First-principles data

crystal & case & functional & remark & result \\
\hline
alpha-aluminum(III) oxide & substitutional Be on the Al site (BeAl), charge 0, spin 1/2, about C1 symmetry, nucleus: Al with 6 O at 1.85 to 1.96 Å, 1.9 Å from the atom with the most spin & hybrid DFT (HSE06) & - & e²qQ/h of ²⁷Al -2.49 MHz; η$_{EFG}$ 0.81; Voronoi atomic spin population ρ -0.005 electrons; s-projected spin magnetization within the atom's PAW sphere -0.002 electrons; p-projected spin magnetization within the atom's PAW sphere -0.004 electrons; d-orbital spin population in the atom's PAW sphere -0.001 electrons \\
wurtzite aluminium nitride & H–Hf complex ($\mathrm{H_{i}}$–$\mathrm{Hf_{Al}}$), charge -1, spin 1/2, about C1 symmetry, nucleus: Al with 4 N at 1.88 to 1.90 Å, 3.2 Å from the atom with the most spin & hybrid DFT (HSE06) & the sign means little, as η is near 1 & e²qQ/h of ²⁷Al 1.95 MHz; η$_{EFG}$ 0.98 \\